First-principles data

Q: What does DFT (PBE) give for Hg$_{2}$P$_{2}$Pb (P$\bar{4}$m2, No. 115)?
A: The calculated band gap is 0.0 eV.

Task: estimate the HSE06 hybrid DFT result for ordered MgS$_{0.25}$Se$_{0.25}$Te$_{0.5}$ (P$\bar{4}$2m, No. 111).
Answer: calculated band gap 2.6 eV